Simulation summary

the aqueous equilibrium [Ru(H2O)6]²⁺ + C2H3O2⁻ ⇌ [Ru(C2H3O2)(H2O)5]⁺ + H2O, ligand, in any protonation state: acetate
functional: ωB97M-V/SMD//B3LYP-D4 with 12 explicit outer waters plus a DLPNO-CCSD(T) correction found without them
remark: the same calculation in ωB97M-V/SMD missed its lab check; the method's mean absolute error on like measurements is 2.3 log units; a structure keeps a stray imaginary mode
lg K for complex formation at 25 °C: 3.3

the aqueous equilibrium [Ce(H2O)9]⁴⁺ + HO2⁻ ⇌ [Ce(HO2)(H2O)7]³⁺ + 2 H2O, ligand, in any protonation state: peroxide
functional: PBE0-D3(BJ)/SMD//B3LYP-D4 with no outer waters
remark: the same calculation in ωB97M-V/SMD missed its lab check; the method's mean absolute error on like measurements is 8.8 log units
lg K for complex formation at 25 °C: 33.1